| compound | symmetry | system | method | remark | result | expt. |
|---|---|---|---|---|---|---|
| FeInB2O6 | R-3 | - | PBEsol | not the ground state | magnetic moment 0.50 Bohr magnetons per atom | - |
| CdSbBr | P21/m | - | rVV10 | - | ⟨d⟩ from the Br site to its 2 NNs 2.821 Å | - |
| AlAgTe2 | P-4m2 | keeping the AgGaTe2 lattice | HSE06 | - | computed band gap 1.42 eV | unstrained AlAgTe2 (chalcopyrite, I-42d): band gap 2.27 eV (300 K) |
| Sr2CuAg3Te4 | C222 | - | PET-OMat-S (machine-learned potential) | - | V/N 27.4 Å3/atom | - |
| AlTi4C2As | P-6m2 | - | MACE-MPA-0 (machine-learned potential) | - | E_form -0.83 eV atom⁻¹ | - |
| In4TaHf | P4/mmm | (001)-plane biaxial strain: +2%, cell clamped out of plane | MACE-MPA-0 (machine-learned potential) | - | E_strained − E_unstrained 9.606 meV per atom; average in-plane stress (tensile positive) 3.230 GPa | - |
| SrNiGe3 | I4mm | - | N12 | - | density of states within about 0.2 eV of the Fermi energy 0.325 states/eV per atom | - |
| PbCd5Se4Te2 | P3m1 | - | SCAN0 | - | computed lowest direct band-gap energy E_dir 2.000 eV | - |
| CaZn4Si3 | P4/mmm | - | PET-OMat-S (machine-learned potential) | - | shear modulus (VRH average) 29.93 GPa; E_Hill 78.18 GPa; single-crystal elastic constant C11 101.8 GPa; single-crystal elastic constant C12 42.33 GPa; single-crystal elastic constant C13 54.31 GPa; single-crystal elastic constant C33 100.3 GPa | - |
| Al2GeTe | I-42d | - | HSE06 | doubtful: it includes the strain energy of another functional's geometry | E_form -0.28 eV atom⁻¹ | - |
| alpha-BeO | - | strained +4.5% in shear between [1-100] and [11-20] | r2SCAN+D3(BJ)-ATM | - | ε(0) 6.9 | unstrained BeO (P63mc): static permittivity 6.8 (ceramic, at 1 MHz) |
| MoTaC2 | R3m | - | SevenNet-0 (machine-learned potential) | - | B_0 320 GPa | - |